Calculated properties

Task: estimate the DFT (PBEsol) result for HgPtF₆ in R3̄m.
Answer: conduction-band effective mass 1.05 m_0

Q: What does PET-OMat-S (machine-learned potential) give for ordered Cd₀.₅Hg₀.₅S₀.₅Te₀.₅ in P3m1 ((0001) biaxial strain, ε = +1%)?
A: The lowest zone-centre optic mode frequency (negative when imaginary) is 19.44 1/cm.